chalcopyrite BeSnAs2 (space group No. 122) by r2SCAN with spin-orbit coupling => valley splitting of the valence edge in r2SCAN 0.000 meV